First-principles data

RbKPdH2 [I4mm]; HSE; theoretical minimum direct band gap: 2.03 eV; theoretical band gap in the presence of spin-orbit coupling: 1.62 eV
Ta4Nb7 intermetallic [No. 2]; r²SCAN (remark: metallic, and in good metals electrons carry most of the heat); Pugh ratio (K/G): 4.14; speed of longitudinal sound waves: 4.61 km s⁻¹; shear sound velocity: 1.97 km s⁻¹; Debye velocity: 2.23 km s⁻¹; T_Debye: 253 K; theoretical minimum κL: 0.69 W/m·K